Task: estimate the r2SCAN meta-GGA result for LaCO [C2/m].
Answer: mean Bader basin volume (La) 19.5 Å³, mean Bader basin volume (C) 17.1 Å³ and mean Bader basin volume (O) 15.2 Å³

Q: What does r2SCAN+U give for Mo3InLiO8 [#156]?
A: The elastic constant (C11) is 373 GPa, the elastic constant (C12) is 143 GPa, the elastic constant (C13) is 118 GPa, the elastic constant (C33) is 252 GPa, the elastic constant (C44) is 77.9 GPa and the elastic constant (C14) is -10.4 GPa.

Q: What does r2SCAN+rVV10 give for Sr2SeBr2 [#166]?
A: The hole mass (in the ab plane) is 1.4 m_e and the hole mass (along c) is 19 m_e.

Q: What does r2SCAN meta-GGA give for FeTa3 [#123]?
A: The calculated band gap is 0.0 eV.

Q: What does r2SCAN meta-GGA give for AlMn [#129]?
A: The interband ε2 (0.5 eV) is 63, the interband ε2 (0.75 eV) is 60, the interband ε2 (1 eV) is 53, the interband ε2 (1.25 eV) is 39, the interband ε2 (1.5 eV) is 31 and the interband ε2 (2 eV) is 17.

Q: What does r2SCAN meta-GGA give for Zr6GaSn2 [P-62m]?
A: The states at the Fermi level per eV per atom of its element (Zr 4d) is 0.91, the states at the Fermi level per eV per atom of its element (Ga 4s) is 0.014, the states at the Fermi level per eV per atom of its element (Ga 4p) is 0.11, the states at the Fermi level per eV per atom of its element (Sn 5s) is 0.010 and the states at the Fermi level per eV per atom of its element (Sn 5p) is 0.14.

Task: estimate the r2SCAN meta-GGA result for Ba5SrMg6 [Immm].
Answer: colour CIELAB (L*) 79, colour CIELAB (a*) -5, colour CIELAB (b*) 2 and colour CIELAB (C*) 5

Task: estimate the r2SCAN+rVV10 result for C11H9ClN2O2 [#2].
Answer: mean Bader charge (C) 0.33 e, mean Bader charge (H) 0.19 e, mean Bader charge (O) -1.22 e, mean Bader charge (N) -1.32 e and mean Bader charge (Cl) -0.27 e

Task: estimate the r2SCAN meta-GGA result for the 119Sn Mössbauer spectrum of Sn5Ni3Ca2 [#36].
Answer: mean isomer shift against CaSnO3 or SnO2 1.98 mm/s

Task: estimate the r2SCAN meta-GGA result for GaPtBa2O6 [#166].
Answer: calculated whole band gap of the insulating spin 1.94 eV

Task: estimate the r2SCAN+U shifted to the HSE06 gap result for Ni2SrO4 [#11].
Answer: calculated onset above band gap 0.33 eV, onset of direct absorption at 10 per μm 2.82 eV, direct absorption at 589 nm 0.00 per μm and efficiency of an ideal solar cell 0.5 μm thick by direct absorption 13.7 %

Q: What does r2SCAN+U give for FeP3O9 [#2]?
A: The electrons per atom (filled shells, Fe 3d) is 5.6, the band centre from the valence band top (filled shells, Fe 3d) is -6.25 eV, the electrons per atom (filled shells, P 3p) is 1.1, the band centre from the valence band top (filled shells, P 3p) is -6.23 eV, the electrons per atom (filled shells, O 2p) is 5.0 and the band centre from the valence band top (filled shells, O 2p) is -3.56 eV.

Q: What does r2SCAN+rVV10 give for CaRhBi2 [Cmcm]?
A: The mean interband ε2 from 800 to 2500 nm is 31.

Q: What does r2SCAN shifted to the HSE06 gap give for TiSrF6 [#166]?
A: The onset of direct absorption at 1 per μm is 6.79 eV, the calculated onset above band gap is 0.21 eV, the onset of direct absorption at 10 per μm is 6.99 eV, the direct absorption at 589 nm is 0.00 per μm and the efficiency of an ideal solar cell 0.5 μm thick by direct absorption is 0.0 %.

Task: estimate the HSE06 hybrid DFT result for In2CuPSe2 [#119].
Answer: calculated least direct gap 0.82 eV, calculated band gap with spin-orbit coupling 0.76 eV and calculated least direct gap with spin-orbit coupling 0.76 eV

Q: What does r2SCAN meta-GGA give for Zn7Hf6 [#166]?
A: The elastic constant (C11) is 215 GPa, the elastic constant (C12) is 79.0 GPa, the elastic constant (C13) is 66.3 GPa, the elastic constant (C33) is 211 GPa, the elastic constant (C44) is 67.5 GPa and the elastic constant (C14) is 3.7 GPa.